Simulation summary

* In-Ga-Zn oxide (amorphous, 2:1:2 metal atomic ratio), O atom (of a hydroxyl; neighbours Zn at 2.03 Å (which has 4 O), In at 2.08 Å (5 O); H at 0.973 Å; 0.97 Å from the defect) at an O vacancy holding two H (charge +2; as one H on metal and a hydroxyl; the missing O was bonded to 2 In and 1 Zn; nearest metals In at 1.8 Å, Zn at 2.5 Å, Zn at 2.7 Å, In at 2.8 Å and Zn at 3.2 Å): DFT (r2SCAN) (remark: such values missed their lab check; a learned potential made the glass; the structure isn't a minimum in HSE06; includes a lasting rearrangement of the glass; the sign means little, as η is near 1) NQCC C_Q for ¹⁷O 6.44 MHz, EFG tensor asymmetry 0.87
* In-Ga-Zn oxide (amorphous, 3:2:1 metal atomic ratio), O atom (bonded to 3 In; to 4 In without the defect; 3.53 Å from the defect) at interstitial H (charge -1; as a hydroxyl; nearest metals In at 2.6 Å, Ga at 2.6 Å, In at 2.6 Å, In at 2.6 Å and Ga at 2.9 Å): LAK on r2SCAN geometries (remark: such values missed their lab check; a learned potential made the glass; it may ionize in a larger cell; metals trap two of the electrons, and in HSE06 such forms are almost never as stable as charge +1) NQCC C_Q for ¹⁷O 1.97 MHz